r2SCAN meta-GGA predicts that the Mo_Nb defect in NbS (P-3m1) (substituted fraction x = 1/18) has a ΔE_sub of 1.35 eV. DFT-LDA gives a neutral Hg vacancy (site 1 of 2) in Hg2ZnSe3 (P3m1) (24-atom cell) (remark: doubtful) a total spin magnetic moment of the cell of 0.093 μB. DFT (PBEsol) predicts that Pt substituting for Co (site 1 of 8) in Rh5Co8Ni3 (P3m1) (12.5% Pt) has a cell parameter a of 2.595 Å, a lattice constant c of 32.77 Å, an average of the 12 shortest interatomic distances from the doping site of 2.617 Å and a relative change in volume per atom of 2.847 %. r2SCAN meta-GGA predicts that Hf2CoSn (P2_1/m) has a cell parameter a of 5.703 Å, a length of lattice vector b of 3.682 Å, a lattice constant c of 7.742 Å, a ρ of 11.43 g/cm3, an average nearest-neighbour interatomic distance of 2.587 Å and a β angle of the conventional unit cell of 107.1 deg. DFT (PBEsol) gives a substitutional vanadium impurity at the zirconium site (site 1 of 2) in Hf3Zr2Se6Te4 (P3m1) (substituted fraction x = 1/6) (remark: doubtful: it includes the strain energy of another functional's geometry) a ΔE_sub of 2.13 eV. SevenNet-l3i5 (machine-learned potential) predicts that HfZrBi (Pnma) has a bulk modulus B0 of 97 GPa. HSE06 hybrid DFT gives the Bi_Ge defect in chalcopyrite ZnGeP2 (I-42d) (substituted fraction x = 1/16) a theoretical largest energy gap near the Fermi level of 0.896 eV and a theoretical energy of the lowest unoccupied state relative to the highest occupied state of 0.000 eV. When undoped ZnGeP2 (I-42d) is measured, the band gap is 2.2 eV. DFT (PBEsol) gives ordered InAs0.5Sb0.5(100) surface (P4/nmm) (5.7 Å thick layer) a surface energy γ of 0.33 J/m2. HSE06 hybrid DFT gives ordered Mg0.5Hg0.5Te (Pmn2_1) an E_form of -0.65 eV per atom. HSE06 hybrid DFT gives Cd2ZnWO6 (P2_1/c) a cell volume per atom of 11.5 Å³ per atom. HISS gives HfAuN(11-20) surface (R-3m) (10.5 Å thick layer) (remark: doubtful: it includes the strain energy of another functional's geometry) a surface energy γ of 1.50 J/m2. HSEsol gives Ba2DySbS6 (Fm-3m) a max. atomic spin moment ms of 4.901 μB. HSE06 hybrid DFT gives Ru2CoNi(11-20) surface (R-3m) (7.8 Å thick layer) (remark: doubtful) a vacuum work function of 4.22 eV. DFT (PBEsol) predicts that the Zn_Co defect in CoPt3 (I4/mmm) (substituted fraction x = 1/8) has a cell parameter a of 3.830 Å, a lattice constant c of 7.710 Å, an average of the 12 shortest interatomic distances from the doping site of 2.734 Å and a relative change in volume per atom of 0.510 %. r2SCAN+SOC predicts that Ba2AgPd3Zn4 (C222) (remark: doubtful: it includes the strain energy of another functional's geometry) has an E_form of -0.44 eV per atom. r2SCAN meta-GGA gives Magnéli phase Ti6O11 an electronic DOS in a window of about ±0.4 eV centered on the Fermi energy of 0.427 states/eV per atom, a spin polarisation near the Fermi level of 52.95 % and a max. atomic spin moment ms of 0.389 μB. HSE06 hybrid DFT gives ordered MgS0.5Te0.5(110) surface (I-42d) (10.7 Å thick layer) a surface energy γ of 0.45 J/m2. r2SCAN meta-GGA gives the Zn_Ge defect in SrCo2GeP (I4mm) (substituted fraction x = 1/5) an electronic DOS in a window of about ±0.4 eV centered on the Fermi energy of 0.516 states/eV per atom. PET-OMat-S (machine-learned potential) predicts that the Sn_Bi defect in Ca2BiAs (P4/mmm) (substituted fraction x = 1/8) has a ΔE_sub of 0.23 eV. HISS gives PdAg2(001) surface (Pnma) (4.5 Å thick layer) (remark: doubtful: it includes the strain energy of another functional's geometry) a surface energy γ of 1.00 J/m2. HSE06 hybrid DFT predicts that KFeAlH6 (C2) has a theoretical band gap of 3.57 eV. r2SCAN meta-GGA gives NaFeAlH6 (P312) a cell parameter a of 4.269 Å and a lattice constant c of 5.062 Å. optPBE-vdW gives CaTaGe(101) surface (P4/nmm) (10.8 Å thick layer) a vacuum work function of 2.81 eV. HISS gives the (11-20) surface of Ti2PtNiAl2 (P-6m2) (4.3 Å film) a theoretical band gap of 0.00 eV.